r²SCAN with HSE06's shift predicts that melt-quenched amorphous Si–B–C–N (6 at.% Si, 57 at.% B, 21 at.% C and 16 at.% N, 3.055 g/cc) (remark: a learned potential made the glass; this method failed a lab check: refractive index) has an index of refraction (n) for 633 nm light of 2.889.
r²SCAN gives melt-quenched amorphous Mg0.59Al0.35Ti0.06O1.235 (remark: a learned potential made the glass) an energy of formation of -2.937 eV atom⁻¹.
r²SCAN with HSE06's shift predicts that melt-quenched amorphous Nb0.5La0.27Al0.23O2 (remark: a learned potential made the glass) has a calculated E_g (Tauc) of 4.59 eV and an index of refraction (n) for 633 nm light of 2.030.
r²SCAN+rVV10 predicts that amorphous B47N46C7 at 3.114 g/cm³ (remark: a learned potential made the glass) has a tensile modulus of 528 GPa, a mean coordination number (MCN) of 3.64, a mean bond distance of 1.532 Å, a formation energy E_f of -0.757 eV atom⁻¹ and a p of 12 GPa.
r²SCAN with HSE06's shift predicts that melt-quenched amorphous Si0.7Li0.3O1.55 (remark: a learned potential made the glass) has a calculated E_g (Tauc) of 7.01 eV and an index of refraction (n) for 633 nm light of 1.507.
r²SCAN with HSE06's shift predicts that melt-quenched amorphous Ge0.46Te0.05S0.49 (remark: a learned potential made the glass) has an index of refraction (n) for 1550 nm light of 2.939.
r²SCAN gives melt-quenched amorphous Ge0.18Te0.32Se0.5 (remark: a learned potential made the glass) a static relative permittivity ε_r of 12.7.
r²SCAN predicts that melt-quenched amorphous In0.31Zn0.26Ge0.23W0.2O1.785 (remark: a learned potential made the glass) has a static relative permittivity ε_r of 14.4.